Calculated properties

## ordered Na0.5Li0.5NbO3 (R3), neutral lithium-on-sodium antisite defect (Li_Na), 40-site supercell, all Δμ = 0 relative to the elemental phases
DFT (PBE) results
remark: doubtful: it includes the strain energy of another functional's geometry
defect formation enthalpy ΔH_f: -0.4 eV